According to r²SCAN with HSE06 band edges, Co on Li's site in Li3BO3 in P21/c (site 4e at 0.01 0.23 0.48, in the growth that favours it most) has a formation energy with Fermi level at valence band top (charge -3) of 21.62 eV. According to r2SCAN, the (111) surface of AlZrSbO6 in P42nm (ending in AlO2 over O and Zr, from the bulk band edges) has an ionization energy of 7.52 eV. According to HSE06, the silicon–germanium complex (Si_La–Ge_La) in hexagonal lanthanum oxide (remark: some electrons of Ge_La–Si_La(-4) may be the host's own; Ge_La–Si_La(-4) may not be converged; the host may rearrange around Ge_La–Si_La(-4)) has a binding energy (positive if they attract) (Fermi level at the conduction band's bottom) of -0.50 eV. At the r²SCAN+rVV10 level, BaNbAs in P4/nmm shows an exfoliation energy of 45.7 meV/Å², an exfoliation energy of 124 meV/atom, a layer states at Fermi level of 0.49 per eV per atom, a layer work function of 3.09 eV and a layer net moment of 0.46 μB per formula unit. According to r²SCAN+rVV10, the (11-1) surface of AgCuIn2Te2Se2 in C2 (ending in Ag over Te, from the bulk band edges) has an electron affinity of 4.81 eV. At the r²SCAN+rVV10 level, the (001) surface plane of CuY4Te2Se in P2/m, monoclinic (outermost layer a half layer of Te, subsurface 2 Y) shows an outer atoms move out from slab middle (Te) of -0.03 Å. According to r2SCAN, the (101) surface plane of Ir3RuO8 in Immm, orthorhombic (outermost layer a half layer of Ru, subsurface O) has an outer atoms move out from slab middle (Ru) of -0.27 Å. According to r²SCAN with HSE06 band edges, zinc-site iron in ordered Hg0.5Zn0.5S in Cm, monoclinic (2a site at (0.49, 0, 0.48)) (remark: further charges may be stable) has an emission width at 300 K (hole capture at charge 0) of 0.29 eV. At the r²SCAN with HSE06 band edges level, a vacant antimony site in MgBa3Sb2O9 in P6_3/mmc, hexagonal (in the growth regime where the defect forms most readily) shows a formation energy with Fermi level in mid gap of 3.66 eV. According to DD-RSH-CAM, O vacancy in K2Na4Be2O5 in P42/mnm (site 2a at 0 0 0) (remark: further charges may be stable) has a transition level above valence band (+2/+1) of 3.80 eV, a transition level below conduction band (+2/+1) of 2.83 eV, a transition level above valence band (+1/0) of 4.83 eV and a transition level below conduction band (+1/0) of 1.79 eV. At the r²SCAN+rVV10 level, the (110) surface plane of In5As3S3 in Pmm2, orthorhombic (outermost layer a half layer of In, subsurface S) shows a surface energy of 0.67 J/m². At the r2SCAN level, the (10-10) surface of hexagonal InGaO3 in P63/mmc (ending in GaO2 over In2O2) shows an outer atoms move out from slab middle (Ga) of -0.24 Å and an outer atoms move out from slab middle (O) of 0.10 Å. At the r2SCAN level, the (001) surface of Hf2Pt2InSb in I-42d (ending in 2 Pt over Hf2InSb, from the bulk band edges) shows an ionization energy of 4.96 eV. According to r2SCAN, a substitutionally disordered alloy of Ti0.5Cr0.5Rh3 in Pm-3m, cubic has a mean nearest neighbour distances (Ti–Rh) of 2.70 Å and a mean nearest neighbour distances (Cr–Rh) of 2.68 Å. At the r²SCAN with HSE06 band edges level, germanium-site sulfur in zinc-blende Ge0.5Si0.5 (in the growth regime where the defect forms most readily) (remark: further charges may be stable) shows a formation energy with Fermi level in mid gap of 2.77 eV. At the r2SCAN level, the (100) surface plane of CrNb3B7 in Cmcm, orthorhombic (outermost layer CrNb3B7, subsurface CrNb3B7) shows a surface energy of 3.31 J/m².